DFT-PBE gives CdHfAs2 [R3m] (at 1 GPa) an a of 4.403 Å, a lattice constant c of 20.04 Å, a theoretical density of 6.525 g/cm³, a mean distance to the closest neighbouring atom of 2.566 Å and an average distance from the As site to its 4 nearest neighbors of 2.638 Å.